Task: estimate the LAK on r²SCAN geometries result for an In atom (neighbours O at 2.06, 2.08 and 2.14 Å; H at 1.71 Å; nearest metal Zn at 3.16 Å; 1.71 Å from the defect) at interstitial H (charge -1; as H on metal; nearest metals In at 1.7 Å, Zn at 2.8 Å, Ga at 3.6 Å and Ga at 3.8 Å) in underdense amorphous InGaZnO₄ of density 4.75 g/cm³ (remark: such values missed their lab check, which had only other elements; a learned potential made the glass; usually not the lowest form at this charge).
Answer: quadrupole coupling C_Q of ¹¹⁵In -418 MHz and field-gradient asymmetry η 0.40